Computed values

Zn3Hg3S5Se [P1] | WC (remark: doubtful: it includes the strain energy of another functional's geometry) | formation energy per atom: -0.53 eV/atom